DFT results

compound & functional & remark & length of the longest Ru-C bond within the adsorbed species [Å] & length of the longest C-O bond within the adsorbed species [Å] & internal Ru-Cl bond length of the adsorbate [Å] \\
\hline
RuCl(CO)$_3$ adsorbed on the Al-terminated RuAl(100) surface & rev-vdW-DF2 & some starts fell apart, so it may be short-lived & 2.08 & 1.41 & 2.61 \\